DFT results

AlN, antimony incorporated on the nitrogen sublattice, charge +3, spin 3/2, about C3v symmetry, nucleus: N with 4 Al at 1.87 to 1.93 Å, 2.93 Å from the atom with the most spin, mean of 3 alike / r2SCAN on HSE06 geometries (remark: the ground state is unsure) / ¹⁴N quadrupole coupling constant e²qQ/h: -0.49 MHz / spin density integrated over the atom's Voronoi cell: 0.142 electrons
wurtzite GaN in P63mc, Mg on Ga's site next to Zn on Ga's site, charge 0, spin 1, about Cs symmetry, nucleus: N with 3 Ga at 1.92 to 1.94 Å and 1 Zn at 2.01 Å, 3.22 Å from the atom with the most spin, mean of 2 alike / PBEsol on HSE06 geometries (remark: probably depends on the cell's size; not a gapped ground state in this method; the sign means little, as η is near 1) / ¹⁴N quadrupole coupling constant e²qQ/h: -0.15 MHz
h-BN in P63/mmc, Mg on B's site next to N on B's site, at the measured lattice, charge 0, spin 1/2, about C1 symmetry, nucleus: N with 1 N at 1.39 Å and 2 B at 1.45 to 1.47 Å, 1.39 Å from the atom with the most spin / r2SCAN on HSE06 geometries / ¹⁴N quadrupole coupling constant e²qQ/h: 4.99 MHz / spin density integrated over the atom's Voronoi cell: 0.066 electrons